DFT results

Within r2SCAN, Al4P3As [Amm2] (-3% biaxial strain in the (010) plane) is found to have an energy relative to the unstrained cell of 22.14 meV/atom and a mean in-plane stress, positive in tension of -5.689 GPa.

Within SOGGA, AlGaP2 [R-3m] ((0001) biaxial strain, ε_∥ = +3%, ε_⊥ = 0) is found to have an energy relative to the unstrained cell of 20.40 meV/atom and a mean in-plane stress, positive in tension of 5.113 GPa.

Within r²SCAN+D3(BJ)-ATM, AlCaGaS2Se2 [P21] ((010)-plane biaxial strain: -0.8%) is found to have an energy relative to the unstrained cell of 1.149 meV/atom and a mean in-plane stress, positive in tension of -0.965 GPa.

Within r2SCAN, monoclinic Ag2CO3 ((010)-plane biaxial strain: +0.75%) is found to have an energy relative to the unstrained cell of 0.396 meV/atom and a mean in-plane stress, positive in tension of 0.680 GPa.

Within PBEsol, Au6Hg2Pt3Zn [Cmm2] ((100)-plane biaxial strain: -2%) (remark: doubtful) is found to have an energy relative to the unstrained cell of 4.949 meV/atom.

Within Tersoff (force field), BeO [F-43m] ((001)-plane biaxial strain: +3%) is found to have an energy relative to the unstrained cell of 17.48 meV/atom and a mean in-plane stress, positive in tension of 12.18 GPa.

Within PBEsol, CoNiO2Te2 [P4mm] ((001)-plane biaxial strain: -1.2%) (remark: doubtful) is found to have an energy relative to the unstrained cell of 3.003 meV/atom.

HfO3Sn [R3m] ((0001)-plane biaxial strain: -4.5%) was studied in r2SCAN, where its energy relative to the unstrained cell equals 57.51 meV/atom and its mean in-plane stress, positive in tension equals -14.56 GPa.

CsH4KRb2 [P4/mmm] ((001)-plane biaxial strain: -4.5%) was studied in PBEsol+D3(BJ), where its energy relative to the unstrained cell equals 15.64 meV/atom and its mean in-plane stress, positive in tension equals -2.278 GPa.

BGaP2 [P3m1] (+2% axial strain in the [1-100] direction) was studied in r2SCAN, where its energy relative to the unstrained cell equals 3.916 meV/atom and its uniaxial stress, positive in tension equals 3.990 GPa.

Al5P4Sb [I-4] ((001)-plane biaxial strain: -1.5%) was studied in GFN1-xTB (tight binding), where its energy relative to the unstrained cell equals 3.039 meV/atom and its mean in-plane stress, positive in tension equals -1.539 GPa.

corundum-type Ga2O3 ((10-10)-plane biaxial strain: +2%) was studied in r2SCAN, where its energy relative to the unstrained cell equals 9.031 meV/atom and its mean in-plane stress, positive in tension equals 7.537 GPa.

Within PET-OMAD-S (machine-learned potential), Ba3V2O8 [R-3m] (+1.5% uniaxial strain along [1-100], other dimensions held) is found to have an energy relative to the unstrained cell of 1.099 meV/atom and a uniaxial stress, positive in tension of 1.500 GPa.

AgCsMgS2 [Cmme] ((010)-plane biaxial strain: +1.5%) was studied in r2SCAN, where its energy relative to the unstrained cell equals 1.889 meV/atom and its mean in-plane stress, positive in tension equals 0.713 GPa.

Within PET-OMat-S (machine-learned potential), LiHSe [Cc] (+0.8% uniaxial strain along [001]) is found to have an energy relative to the unstrained cell of 0.089 meV/atom and a uniaxial stress, positive in tension of 0.193 GPa.

STeZn2 [P3m1] (+2% axial strain in the [11-20] direction) was studied in PBEsol, where its energy relative to the unstrained cell equals 2.091 meV/atom and its uniaxial stress, positive in tension equals 1.415 GPa.

Pt2Si [I4/mmm] (+2% axial strain in the [001] direction) was studied in MACE-MPA-0 (machine-learned potential) (remark: doubtful), where its energy relative to the unstrained cell equals 1.860 meV/atom and its uniaxial stress, positive in tension equals 1.737 GPa.

BN4PSi [R3] ((10-10)-plane biaxial strain: +3%) was studied in optPBE-vdW, where its energy relative to the unstrained cell equals 28.55 meV/atom and its mean in-plane stress, positive in tension equals 12.46 GPa.

InGeTe2 [R-3m] (-1.5% biaxial strain in the (0001) plane) was studied in PET-OMAD-S (machine-learned potential), where its energy relative to the unstrained cell equals 2.978 meV/atom and its mean in-plane stress, positive in tension equals -1.159 GPa.

Within rVV10, GeAs2Te4 [R-3m] (-2.4% uniaxial strain along [1-100]) is found to have an energy relative to the unstrained cell of 3.459 meV/atom and a uniaxial stress, positive in tension of -1.573 GPa.

Cd2HgSe3 [Cc] ((001) biaxial strain, ε_∥ = +1.5%, ε_⊥ = 0) was studied in r2SCAN, where its energy relative to the unstrained cell equals 4.637 meV/atom and its mean in-plane stress, positive in tension equals 1.644 GPa.

BeCd2Te4Zn [R3m] ((0001) biaxial strain, ε_∥ = +3%, ε_⊥ = 0) was studied in r2SCAN, where its energy relative to the unstrained cell equals 16.01 meV/atom and its mean in-plane stress, positive in tension equals 2.638 GPa.

Within PBEsol, BaCu2GeS4 [P3121] ((0001) biaxial strain, ε_∥ = +1.6%, ε_⊥ = 0) is found to have an energy relative to the unstrained cell of 4.765 meV/atom and a mean in-plane stress, positive in tension of 2.190 GPa.

rock-salt OSr ((001)-plane biaxial strain: +0.8%) was studied in r2SCAN, where its energy relative to the unstrained cell equals 1.370 meV/atom and its mean in-plane stress, positive in tension equals 1.563 GPa.